With r2SCAN, we obtain for Fe diffusing by the vacancy mechanism in rhenium (P6₃/mmc) (on Re's site, paired with a vacancy of Re) a net atomic charge of Fe from Bader analysis, lowest-energy state of 0.26 e, a local magnetic moment on Fe in the most stable configuration of 2.30 μ_B, a ΔV_rel (ground state) of -7.5 Å^3 and a nearest iron-rhenium separation in the lowest-energy state of 2.63 Å. Calculations on Fe_Hf in hafnium diboride (P6/mmm) with r2SCAN yield a partial charge on iron from Bader analysis of 0.89 e, a local magnetic moment on Fe of 3.19 μ_B, a relaxation volume ΔV_rel of -3.3 Å^3, a shortest iron-boron distance of 2.49 Å and a shortest iron-hafnium distance of 3.11 Å.